Simulation summary

formation of the Cl⁺ fragment ion from gaseous WCl5(OH)⁺ by neutral loss of WCl4(OH)
functional: ωB97M-V//ωB97X-D3(BJ)
remark: not checked against measurements
dissociation energy at 0 K: 4.97 eV

clean (100) surface of TiN, Cl atom (in Cl3Hf; bonded to Hf, and to Ti of the surface; one of 3 alike) of the adsorbed product of the step HfCl4 → HfCl3* + Cl*, adsorbate coverage of 0.86 per nm²
functional: RPBE ΔSCF on r2SCAN+rVV10 geometries
remark: its lab check passed, but had no case like this; the program warned about the relaxation's electronic state; the product may have lower forms
core-level Cl 2p3/2 binding energy (from the Fermi level, calibrated to one measured line): 199.84 eV

amorphous 1:1:4 indium-gallium-zinc oxide, Ga atom (bonded to 4 O at 1.78 to 1.92 Å), defect-free, melt-quenched sample 3
functional: r2SCAN with semicore states
remark: such values missed their lab check; a learned potential made the glass
quadrupole coupling C_Q of ⁷¹Ga: -25.2 MHz

clean Ge(111)-2x2, adatom model, reaction GeH4(g) → GeH3* + H* (dissociative adsorption; GeH3 goes to the Ge rest atom and H to the Ge adatom) at an adatom and the nearest rest atom (bare Ge and bare Ge), surface supercell of 1.66 nm²
functional: RPBE//r2SCAN+rVV10
remark: not checked against measurements
adsorption energy before reaction (negative if bound): 0.14 eV
reaction energy (from the separated reactants to the product): -0.36 eV

gaseous AlMe2(OCH2CF3), name: dimethyl(2,2,2-trifluoroethoxo)aluminium
functional: ωB97M-V without VV10//ωB97X-D3(BJ)
remark: not checked against measurements
mean static electronic polarizability: 12.1 Å³

amorphous 2:1:1 indium-gallium-zinc oxide, H atom (neighbours In at 1.85 Å (which has 4 O), In at 2.09 Å (5 O); nearest O at 2.94 and 2.97 Å) at an O vacancy holding two H (charge 0; as two H on metals; the missing O was bonded to 4 In; nearest metals In at 1.9 Å, In at 2.4 Å, In at 2.6 Å, In at 3.5 Å and In at 3.6 Å)
functional: HSE06 on r2SCAN geometries
remark: such values missed their lab check, which had only other elements; a learned potential made the glass; includes a lasting rearrangement of the glass
quadrupole coupling C_Q of ²H: 0.054 MHz
field-gradient asymmetry η: 0.15

4H-CSi, F interstitial complexed with a Si vacancy defect, 4H polytype, charge -1, spin 1, on the hexagonal site of Si, about Cs symmetry, nucleus: Si with 4 C at 1.82 to 1.90 Å, 1.82 Å from the atom with the most spin
functional: PBEsol on HSE06 geometries
remark: the isotropic part lacks core polarization
isotropic ²⁹Si hyperfine coupling a: 9.11 MHz
axial ²⁹Si hyperfine coupling b (A∥ = a + 2b): 0.15 MHz

MgO in Fm-3m, Pt on Mg's site, in its lowest form at each charge
functional: r2SCAN
remark: not checked against measurements
relaxation volume (charge +2, Fermi level at the valence band top): 5.5 Å³
relaxation volume (charge +2, Fermi level at the conduction band bottom): 25.1 Å³
slope of the formation energy with tensile biaxial strain in the (001) plane (charge +2, Fermi level at the valence band top): -79 meV/%
slope of the formation energy with tensile strain under uniaxial stress along [110] (charge +2, Fermi level at the valence band top): -37 meV/%

splitting of a free MnOCl2 molecule into neutral MnOCl and Cl fragments
functional: B2GP-PLYP-D3(BJ)//ωB97X-D3(BJ)
remark: not checked against measurements; spin-contaminated
bond dissociation energy at 0 K: 2.29 eV

CHCCHCHCHO adsorbed on Mo(110)
functional: detailed balance with unit sticking on RPBE//rev-vdW-DF2
remark: the same calculation in rev-vdW-DF2 missed its lab check on binding energies
log10 of the desorption rate constant in s⁻¹ (200 °C): -26.3
log10 of the desorption rate constant in s⁻¹ (300 °C): -18.1
log10 of the desorption rate constant in s⁻¹ (400 °C): -12.4

Si(100)-(2×1):H,OH with one of each on every dimer and all OH along the same edge of the row, C atom (in a molecule with no bond to the surface; bonded to 3 H and Si; one of 3 alike) of intact adsorbed SiMe3(NMe2), adsorbate coverage of 0.85 per nm²
functional: HSE06 ΔSCF on r2SCAN+rVV10 geometries
remark: its lab check passed, but had no case like this
core-level C 1s binding energy (from the vacuum level of the adsorbate-free surface, calibrated to one measured line): 289.18 eV

the gas-phase dissociative electron attachment e⁻ + ScCl2(OMe) → ScCl2 + OCH3⁻
functional: r2SCAN-D4//ωB97X-D3(BJ)
remark: not checked against measurements
thermochemical threshold energy at 0 K: 3.60 eV

melt-quenched amorphous InGaZnO4 (quench rate 3 K/ps), O atom (neighbours Zn at 1.87 Å (which has 4 O), Zn at 1.93 Å (4 O), In at 2.07 Å (5 O)), melt-quench model no. 1, without defects, 1 eV smearing, energy calibration from the experimental ZnO peak position
functional: r2SCAN with a full core hole
remark: such values missed their lab check; a learned potential made the glass
onset of the O K-edge absorption (where the cross-section reaches 0.25 Mb): 531.56 eV
centroid of the O K-edge absorption (over 528 to 548 eV): 538.60 eV
peak energy of the O K-edge absorption (1st of 3 peaks): 532.9 eV
peak energy of the O K-edge absorption (2nd of 3 peaks): 536.9 eV
peak energy of the O K-edge absorption (3rd of 3 peaks): 539.0 eV

three-coordinated Si dangling-bond site (neighbours: two Si, one O) near the interface of Al-doped HfO2/SiO2 on a Si(001) substrate, depth 0.6 Å in the Si, upper (001) face against SiO2, interface 1
functional: r2SCAN
remark: one site in one model; the same calculation in HSE06 failed its lab check
transition level above valence band of Si (+1/0): 0.07 eV

the aqueous cleavage of the Si-As bond of SiH2(OH)-AsH2 (a cluster model of arsenic-doped silicon) by OH⁻, 3 further explicit waters, etchant at 1 mol/L, associative path
functional: LC-ωPBE-D3(BJ)/SMD//B3LYP-D4
remark: this method missed its lab check; in ωB97M-V/SMD it lies below a neighboring minimum, so is no barrier from that side
Gibbs energy of the second transition state relative to the separated reactants (Si-As breaks, 25 °C): 9.0 kJ/mol

amorphous 1:3:6 indium-gallium-zinc oxide, Ga atom (bonded to 4 O; 3.95 Å from the defect) at an O vacancy holding two H (charge +2; as one H on metal and a hydroxyl; the missing O was bonded to 1 In, 1 Ga and 1 Zn; nearest metals Ga at 2.1 Å, Zn at 2.5 Å, In at 2.7 Å, Zn at 3.3 Å and Ga at 3.5 Å)
functional: r2SCAN
remark: such values missed their lab check; a learned potential made the glass
quadrupole coupling C_Q of ⁷¹Ga: 22.3 MHz
field-gradient asymmetry η: 0.89